formula  space group  case  functional  remark  result
Mg$_{3}$IrGa$_{3}$Ge$_{2}$  No. 189  (10-10)-oriented surface, 17.7 Å film  DFT (PBEsol)  -  density of states within about 0.2 eV of the Fermi level 0.358 states/eV per atom
monoclinic indium vanadate  No. 12  $\mathrm{Te_{In}}$ (site 1 of 2), 25% Te  BEEF-vdW  -  computed gap between filled and empty levels 0.651 eV
silver arsenate  No. 218  $\mathrm{Na_{As}}$, 1 in 4  r2SCAN meta-GGA  -  substitution energy 5.29 eV
Al$_{2}$Ge$_{2}$O$_{7}$  No. 14  (010)-oriented surface, 14.4 Å film  DFT-LDA  doubtful: it includes the strain energy of another functional's geometry  surface energy 1.24 J/m²
Pd$_{2}$CuAl$_{3}$  No. 164  (11-20)-oriented surface, 4.3 Å film  EAM (force field)  -  surface energy 1.17 J/m²
ErFe₂Si₂  I4/mmm, tetragonal  -  PBEsol+DMFT  -  largest lasting moment of a d shell in the paramagnet 0.394 μB; largest instantaneous moment of a d shell 1.718 μB
Co$_{2}$AlSi  -  (110)-oriented film, about 8 Å thick (on the ordered crystal's own axes), with Zn for the outermost Al  DFT (PBEsol)  -  mean distance to the nearest neighbour 2.343 Å; height between the outermost atoms 5.882 Å; distance from a replaced site to the nearest atom of the rest of the film 2.554 Å
Sr$_{5}$O$_{4}$  No. 87  -  mTASK  doubtful  mean electron effective mass 0.71 electron masses
ordered Ba$_{0.75}$Sr$_{0.25}$Mg$_{2}$  No. 156  $\mathrm{K_{Ba}}$ (next to 3 Ba, 12 Mg and 1 Sr), 1 in 9  r2SCAN meta-GGA  -  density of states within about 0.4 eV of the Fermi level 0.737 states/eV per atom
Mg$_{6}$Zn$_{3}$HgS$_{2}$Te$_{8}$  No. 8  -  r2SCAN meta-GGA  -  hole mass (harmonic mean over directions) 0.363 m_e; energy of mixing from Mg3Zn2STe4 and Mg3Hg2STe4 in the R3m structure -4.981 meV/atom
Cd$_{3}$HgS$_{2}$Te$_{2}$  No. 156  (11-20)-oriented surface, 8.7 Å film  HSE06 hybrid DFT  -  electron affinity 3.83 eV
CaSc2Zn9  C2/m  neutral Zn-on-Sc antisite, 36-atom cell  r2SCAN meta-GGA  -  density of states within about 0.4 eV of the Fermi level 0.447 states/eV per atom